Within CCSD(T)//ωB97X-D3(BJ), the gas-phase dissociative ionization e⁻ + AlMe2(SiMe3) → AlMe(SiMe3) + CH3⁺ + 2 e⁻ (remark: not checked against measurements) is found to have a reaction threshold energy from thermochemistry at 0 K of 13.23 eV.

Within CCSD(T)//ωB97X-D3(BJ), dissociative ionization of gas-phase MoO$_2$Br$_2$ by electron impact to give MoO$_2$Br⁺ + Br + 2e⁻ (remark: not checked against measurements; some of this molecule's thresholds have a large triples correction) is found to have a reaction threshold energy from thermochemistry at 0 K of 12.73 eV.

Within PBE0-D3(BJ)//ωB97X-D3(BJ), the gas-phase dissociative electron attachment e⁻ + C3F8 → i-C3F7⁻ + F (parent molecule: octafluoropropane) (remark: not checked against measurements) is found to have a reaction threshold energy from thermochemistry at 0 K of 2.46 eV.

the electron-induced loss of a singly charged oxygen cation from gas-phase CF$_3$O leaving neutral CF$_3$ and 2 free electrons (parent molecule: trifluoromethoxy radical) was studied in r2SCAN-D4//ωB97X-D3(BJ) (remark: not checked against measurements), where its reaction threshold energy from thermochemistry at 0 K equals 17.93 eV.

the gas-phase ion-pair formation e⁻ + ZnMe(CF3) → Zn(CF3)⁻ + CH3⁺ + e⁻ was studied in PBE0-D3(BJ)//ωB97X-D3(BJ) (remark: not checked against measurements), where its reaction threshold energy from thermochemistry at 0 K equals 11.40 eV.

the gas-phase ion-pair formation e⁻ + Hacac → CH3CCHC(O)CH3⁺ + OH⁻ + e⁻ (parent molecule: acetylacetone (enol)) was studied in ωB97M-V//ωB97X-D3(BJ) (remark: not checked against measurements), where its reaction threshold energy from thermochemistry at 0 K equals 10.85 eV.

Within CCSD(T)//ωB97X-D3(BJ), the gas-phase dissociative electron attachment e⁻ + BH2(SiMe3) → BH2⁻ + SiMe3 (remark: not checked against measurements; a ground state's spin is unsure) is found to have a reaction threshold energy from thermochemistry at 0 K of 3.46 eV.

Within B2GP-PLYP-D3(BJ)//ωB97X-D3(BJ), the electron-induced loss of a singly charged chlorine cation from gas-phase MoCl$_5$(OH) leaving neutral MoCl$_4$(OH) and 2 free electrons (remark: not checked against measurements) is found to have a reaction threshold energy from thermochemistry at 0 K of 14.46 eV.

Within ωB97M-V//ωB97X-D3(BJ), the gas-phase dissociative ionization e⁻ + Ir(MeCp)(C2H4)2 → Ir(C2H4)2 + MeCp⁺ + 2 e⁻ (remark: not checked against measurements; a ground state's spin is unsure) is found to have a reaction threshold energy from thermochemistry at 0 K of 11.73 eV.

Within PBE0-D3(BJ)//ωB97X-D3(BJ), the gas-phase ion-pair formation e⁻ + MgO → Mg⁺ + O⁻ + e⁻ (remark: not checked against measurements) is found to have a reaction threshold energy from thermochemistry at 0 K of 8.50 eV.

the gas-phase ion-pair formation e⁻ + WO2(OMe) → WO(OMe)⁺ + O⁻ + e⁻ was studied in CCSD(T)//ωB97X-D3(BJ) (remark: not checked against measurements; a ground state's spin is unsure), where its reaction threshold energy from thermochemistry at 0 K equals 13.57 eV.

Within CCSD(T)//ωB97X-D3(BJ), the electron-induced loss of a singly charged hydrogen cation from gas-phase GeH$_2$F$_2$ leaving neutral GeHF$_2$ and 2 free electrons (remark: not checked against measurements) is found to have a reaction threshold energy from thermochemistry at 0 K of 17.22 eV.

the reaction TaCl$_4$(OCH$_2$CF$_3$)(g) + e⁻ → TaCl$_4$⁺(g) + OCH$_2$CF$_3$(g) + 2e⁻ was studied in PBE0-D3(BJ)//ωB97X-D3(BJ) (remark: not checked against measurements), where its reaction threshold energy from thermochemistry at 0 K equals 11.02 eV.

the gas-phase dissociative ionization e⁻ + AgCl(NH3) → Ag(NH3)⁺ + Cl + 2 e⁻ was studied in B2GP-PLYP-D3(BJ)//ωB97X-D3(BJ) (remark: not checked against measurements), where its reaction threshold energy from thermochemistry at 0 K equals 10.01 eV.

Within B2GP-PLYP-D3(BJ)//ωB97X-D3(BJ), dissociative electron attachment to gas-phase SnCl$_3$(NCO) yielding SnCl$_2$(NCO)⁻ + Cl (remark: not checked against measurements) is found to have a reaction threshold energy from thermochemistry at 0 K of -0.71 eV.

dissociative electron capture by Ge(CF$_3$) in the gas phase to form Ge⁻ and CF$_3$ was studied in r2SCAN-D4//ωB97X-D3(BJ) (remark: not checked against measurements), where its reaction threshold energy from thermochemistry at 0 K equals 1.02 eV.

dissociative electron attachment to gas-phase CFClI$_2$ yielding CFClI⁻ + I was studied in B2GP-PLYP-D3(BJ)//ωB97X-D3(BJ) (remark: not checked against measurements), where its reaction threshold energy from thermochemistry at 0 K equals -0.40 eV.

the gas-phase dissociative ionization e⁻ + GeCl2(NMe2)2 → GeCl2(NMe2) + NMe2⁺ + 2 e⁻ was studied in ωB97M-V//ωB97X-D3(BJ) (remark: not checked against measurements; a ground state's spin is unsure; the ion is taken intact, though it has a lower isomer), where its reaction threshold energy from thermochemistry at 0 K equals 11.82 eV.

Within B2GP-PLYP-D3(BJ)//ωB97X-D3(BJ), the gas-phase ion-pair formation e⁻ + NEt → C2H5⁻ + N⁺ + e⁻ (parent molecule: ethylnitrene) (remark: not checked against measurements) is found to have a reaction threshold energy from thermochemistry at 0 K of 17.88 eV.

the gas-phase DEA channel PH(NH$_2$) + e⁻ → PH + NH$_2$⁻ was studied in ωB97M-V//ωB97X-D3(BJ) (remark: not checked against measurements; a structure keeps a stray imaginary mode), where its reaction threshold energy from thermochemistry at 0 K equals 2.72 eV.

Within PBE0-D3(BJ)//ωB97X-D3(BJ), the gas-phase dissociative ionization e⁻ + MeNH2 → CH2NH2 + H⁺ + 2 e⁻ (parent molecule: methylamine) is found to have a reaction threshold energy from thermochemistry at 0 K of 17.39 eV.

Within r2SCAN-D4//ωB97X-D3(BJ), the gas-phase dissociative electron attachment e⁻ + SnH3(NEt2) → SnH2(NEt2) + H⁻ (remark: not checked against measurements) is found to have a reaction threshold energy from thermochemistry at 0 K of 2.13 eV.

the electron-induced loss of a singly charged fluorine cation from gas-phase SbF$_2$Cl leaving neutral SbFCl and 2 free electrons was studied in r2SCAN-D4//ωB97X-D3(BJ) (remark: not checked against measurements), where its reaction threshold energy from thermochemistry at 0 K equals 22.33 eV.

the gas-phase dissociative electron attachment e⁻ + MoOCl(NEtMe) → MoO(NEtMe)⁻ + Cl was studied in B2GP-PLYP-D3(BJ)//ωB97X-D3(BJ) (remark: not checked against measurements; a ground state's spin is unsure; spin-contaminated), where its reaction threshold energy from thermochemistry at 0 K equals 3.78 eV.

Within B2GP-PLYP-D3(BJ)//ωB97X-D3(BJ), the reaction Nb(NH$_2$)$_4$(g) + e⁻ → Nb(NH$_2$)$_3$⁺(g) + NH$_2$(g) + 2e⁻ (remark: not checked against measurements) is found to have a reaction threshold energy from thermochemistry at 0 K of 9.67 eV.

the gas-phase ion-pair formation e⁻ + TeCl(OiPr) → Te(OiPr)⁺ + Cl⁻ + e⁻ was studied in ωB97M-V//ωB97X-D3(BJ) (remark: not checked against measurements), where its reaction threshold energy from thermochemistry at 0 K equals 7.21 eV.

the gas-phase dissociative electron attachment e⁻ + Si(NMe2)(OMe) → Si(OMe)⁻ + NMe2 was studied in B2GP-PLYP-D3(BJ)//ωB97X-D3(BJ) (remark: not checked against measurements), where its reaction threshold energy from thermochemistry at 0 K equals 3.57 eV.

the gas-phase ionizing electron–AlCl2(OSiH3) collision yielding AlCl2 + SiH3O⁺ + 2e (fragment ion rearranged) was studied in ωB97M-V//ωB97X-D3(BJ) (remark: not checked against measurements), where its reaction threshold energy from thermochemistry at 0 K equals 11.84 eV.

the electron-induced loss of a singly charged fluorine cation from gas-phase IrOF$_4$ leaving neutral IrOF$_3$ and 2 free electrons was studied in PBE0-D3(BJ)//ωB97X-D3(BJ) (remark: not checked against measurements), where its reaction threshold energy from thermochemistry at 0 K equals 20.04 eV.

the gas-phase dissociative electron attachment e⁻ + FeCp(SiH3)(CO)2 → FeCp(CO)2⁻ + SiH3 was studied in r2SCAN-D4//ωB97X-D3(BJ) (remark: not checked against measurements), where its reaction threshold energy from thermochemistry at 0 K equals 1.11 eV.

the electron-attachment-induced fragmentation of vapor-phase RuF2(CO) into RuF(CO)⁻ and neutral F was studied in CCSD(T)//ωB97X-D3(BJ) (remark: not checked against measurements), where its reaction threshold energy from thermochemistry at 0 K equals 1.86 eV.

the gas-phase dissociative ionization e⁻ + ScCl2(SMe) → ScCl(SMe) + Cl⁺ + 2 e⁻ was studied in ωB97M-V//ωB97X-D3(BJ) (remark: not checked against measurements), where its reaction threshold energy from thermochemistry at 0 K equals 18.22 eV.